[r2SCAN] Y4COS2 (P2/m): volume = 18.1 Å³/atom
[r2SCAN] Ba₃Al₁₀TiO₂₀ (C2/m, monoclinic): elastic constant (C11) = 203 GPa, elastic constant (C12) = 84.4 GPa, elastic constant (C13) = 83.9 GPa, elastic constant (C22) = 227 GPa, elastic constant (C23) = 103 GPa, elastic constant (C33) = 238 GPa
[r2SCAN+U] K₂AgNiCl₆ (I4/m, tetragonal): net moment = 0.10 μB/atom
[HSE06] lanthanum sesquisulfide (R3̄c, rhombohedral): calculated band gap = 3.65 eV; vs measured: La2S3 (phase not stated): band gap = 2.7 eV
[r2SCAN+U+rVV10] In₃CrCl₆ (R3̄c, rhombohedral): volume = 27.8 Å³/atom
[r2SCAN+rVV10] vanadium disulfide (P6̄m2, hexagonal) (remark: elastically unstable): elastic constant (C11) = 169 GPa, elastic constant (C12) = 49.7 GPa, elastic constant (C13) = 3.2 GPa, elastic constant (C33) = 34.7 GPa, elastic constant (C44) = -7.1 GPa
[r2SCAN shifted to the HSE06 gap] Na₂GeSiS₄ (Pmn2₁, orthorhombic): onset of direct absorption at 1 per μm = 3.17 eV, calculated onset above band gap = 0.16 eV, onset of direct absorption at 10 per μm = 3.17 eV, direct absorption at 589 nm = 0.00 per μm, efficiency of an ideal solar cell 0.5 μm thick by direct absorption = 2.8 %
[r2SCAN] MoPt₁₂Zn₃ (P4/mmm, tetragonal): mean Bader basin volume (Mo) = 11.9 Å³, mean Bader basin volume (Pt) = 16.4 Å³, mean Bader basin volume (Zn) = 9.9 Å³
[r2SCAN] Ti3Sn (Pm-3n): magnetisation = 0.56 T, spin polarisation at Fermi level = -2 %
[r2SCAN] Ba4YRe2O12 (R-3m): energy of formation = -2.79 eV/atom
[r2SCAN] LaGaAl₂ (Amm2, orthorhombic): colour CIELAB (L*) = 83, colour CIELAB (a*) = 1, colour CIELAB (b*) = 3, colour CIELAB (C*) = 3
[r2SCAN shifted to the HSE06 gap] calcium orthostannate (Pbam, orthorhombic): refractive index at 589 nm (along a) = 1.90, refractive index at 589 nm (along b) = 1.88, refractive index at 589 nm (along c) = 1.91
[r2SCAN] Ag₁₂Sb₄S₁₃ (I4̄3m, cubic): plasma frequency = 0.96 eV, rms Fermi velocity = 0.89 ×10⁵ m/s, resistivity times mean free path = 54.2 ×10⁻¹⁶ Ω m²
[r2SCAN+U] Bi₂MnF₁₁ (C2/c, monoclinic): net moment = 0.21 μB/atom
[r2SCAN+rVV10] Cd2Cl3F (C2/m): mean Bader basin volume (Cd) = 15.6 Å³, mean Bader basin volume (Cl) = 29.2 Å³, mean Bader basin volume (F) = 15.6 Å³
[r2SCAN] Li₃Pt₂Si (I4₁/amd, tetragonal): permittivity at 633 nm (ε1) = -8.9, permittivity at 633 nm (ε2) = 16
[r2SCAN] CeAu₃Al₇ (R3̄c, rhombohedral): interband ε2 (3 eV) = 20, interband ε2 (5 eV) = 7.1
[r2SCAN] Sc₆ZnSb₂ (P6̄2m, hexagonal): electrons per atom (filled shells, Sb 5p) = 4.1, band centre from the Fermi level (filled shells, Sb 5p) = -3.44 eV
[r2SCAN] CaRuF₆ (R3̄, rhombohedral): effective density of valence states at 300 K = 5.8e+20 per cm³, distance to the valence top of the other spin = 0.73 eV
[r2SCAN] Th₄NpS₁₀ (I4/m, tetragonal): volume = 24.4 Å³/atom
[r2SCAN+rVV10] full-Heusler Na₂TlSb: gap slope with pressure = 8.3 meV/GPa, calculated gap slope with log volume = -0.24 eV, calculated least direct gap slope with log volume = 0.52 eV, hydrostatic bulk modulus = 29.3 GPa
[r2SCAN] SrZn(CO3)2 (R-3): shear modulus = 32.5 GPa, Young's modulus = 87.5 GPa, Poisson ratio = 0.35, density = 3.92 g/cm³, hydrostatic bulk modulus = 89.8 GPa, universal anisotropy index = 2.3
[r2SCAN] Mg14CdZnO16 (P4/mmm): field gradient Vzz (Cd) = -7.54 ×10²¹ V/m², field gradient's asymmetry (Cd) = 0.00, field gradient Vzz (Zn) = 0.52 ×10²¹ V/m², field gradient's asymmetry (Zn) = 0.00, quadrupole coupling size (Zn) = 1.52 MHz, highest NQR line (Zn) = 0.457 MHz
[r2SCAN] BaAgCrSe3 (P21/m): electron mass (along b) = 1.1 m_e, electron mass (along c) = 2.5 m_e, electron mass (normal to the bc plane) = 26 m_e
[r2SCAN] Ba₅Ru₂O₉(O₂) (C2/c, monoclinic): volume = 15.5 Å³/atom
[r2SCAN] V3MoGa2C2 (P3m1): magnetisation = 0.041 T, spin polarisation at Fermi level = 7 %
[r2SCAN] ScPd₁₅Cu₄ (P4/mmm, tetragonal): states at the Fermi level = 0.95 per eV per atom
[HSE06] ZrSnTe (P4/nmm, tetragonal): calculated band gap = 0.00 eV
[r2SCAN] Ni₁₄IrGa (Amm2, orthorhombic): magnetisation = 0.66 T, spin polarisation at Fermi level = -64 %
[r2SCAN] Sr₃NiIn₃Ge₂ (P6̄2m, hexagonal): electrons per atom (filled shells, Ni 3d) = 9.0, band centre from the Fermi level (filled shells, Ni 3d) = -1.23 eV, electrons per atom (filled shells, In 5s) = 1.3, band centre from the Fermi level (filled shells, In 5s) = -5.35 eV, electrons per atom (filled shells, In 5p) = 2.4, band centre from the Fermi level (filled shells, In 5p) = -2.41 eV
[r2SCAN+rVV10] La5GeBi2 (Pnma): field gradient Vzz (Ge) = 4.21 ×10²¹ V/m², field gradient's asymmetry (Ge) = 0.21, quadrupole coupling size (Ge) = 20.0 MHz, highest NQR line (Ge) = 3.32 MHz, field gradient Vzz (Bi) = -10.1 ×10²¹ V/m², field gradient's asymmetry (Bi) = 0.61
[r2SCAN] WRh₂Pt₂ (C2/m, monoclinic): mean Bader basin volume (W) = 12.8 Å³, mean Bader basin volume (Rh) = 14.0 Å³, mean Bader basin volume (Pt) = 16.2 Å³